DFT results

CrOF(010) surface (No. 31)
functional: r²SCAN+U+rVV10
surface energy: 1.01 J/m^2

SrMg(110) surface (No. 221)
functional: r2SCAN
surface energy: 0.52 J/m^2

MnCo2Ga4(01-18) surface (No. 166)
functional: r2SCAN
surface energy: 1.53 J/m^2

PbCu7In8Te16(100) surface (No. 82)
functional: r2SCAN
surface energy: 0.26 J/m^2

BaScCl5(11-1) surface (No. 15)
functional: r2SCAN
remark: perhaps lowered by a distortion
surface energy: 0.09 J/m^2

Li2ZnGeO4(032) surface (No. 7)
functional: r2SCAN
remark: may be polar
surface energy: 0.97 J/m^2

Mg2RhIn5(021) surface (No. 63)
functional: r2SCAN
surface energy: 0.63 J/m^2

Au2TiAl(110) surface (No. 225)
functional: r²SCAN+rVV10
surface energy: 1.63 J/m^2

Ba3LaO4 (R-3m), (01-12) surface
functional: r2SCAN
surface energy: 0.55 J/m^2

Pd6SnSbTe(001) surface (No. 107)
functional: r2SCAN
surface energy: 0.50 J/m^2

Ca3Zn3Ga8(123) surface (No. 71)
functional: r2SCAN
surface energy: 0.79 J/m^2

Mg3Al2Ge3(114) surface (No. 62)
functional: r2SCAN
remark: perhaps lowered by a distortion
surface energy: 0.72 J/m^2

hexagonal Ni3Sn(21-30) surface, no spin
functional: PBEsol
surface energy: 1.81 J/m^2

Ag2BeSnS4(213) surface (No. 82)
functional: r²SCAN+rVV10
remark: may be polar
surface energy: 0.70 J/m^2

MAX-phase Ti2AlN(10-10) surface
functional: r²SCAN+rVV10
surface energy: 2.11 J/m^2

PrPdCd(11-21) surface (No. 189)
functional: r2SCAN
surface energy: 0.98 J/m^2